Computed values

PBEsol ΔSCF on r²SCAN+rVV10 geometries run on clean silicon (111) surface with its 2×2 adatom–rest-atom reconstruction, surface Si atom (bonded to 3 Si, and to Cl of the adsorbate; 0.3 Å above the adsorbate-free surface's top heavy atom) beside reacted BCl3 (split into BCl2 (on Si) and Cl (on Si)), coverage 0.65 per nm² (remark: its lab check passed, but had no case like this; the real surface's full reconstruction is left out; other products may be lower) finished: Si 2p3/2 core-level binding energy (CLBE, from the surface's pre-adsorption vacuum level, aligned to one measured peak) = 105.32 eV, Si 2p3/2 core-level shift with respect to the substrate line = 1.09 eV
RPBE//rev-vdW-DF2 run on reaction SiI₂OCH₃* → SiIOCH₃* + I* on Si-terminated ZrSi₂(021) (axes c < a < b) finished: energy barrier for the surface reaction from the adsorbed initial state = 0.30 eV
optB88-vdW//rev-vdW-DF2 run on the reaction NiCl* + H* → Ni* + HCl* on Al-terminated Ni2Al3(10-11) (remark: this method puts whole depositions too far uphill) finished: energy of reaction with all species adsorbed separately = 2.43 eV
r²SCAN+rVV10 run on a 4-atom Pd cluster on α-cristobalite SiO2(101) with 2.4 OSiMe3 and 2.4 OH per nm², lowest flat-lying form (remark: may include a change of the surface itself; an atom lies within the surface; the flat form isn't level) finished: minimum Pd–Pd distance within the cluster = 2.49 Å, shortest bond length to surface H = 2.00 Å, cluster net charge from Bader analysis = 0.06 e, net spin magnetization of the cluster by Hirshfeld partitioning = 1.8 μ_B, cluster adhesion energy referenced to the unrelaxed gas-phase cluster in its supported shape (positive means bound) = 2.37 eV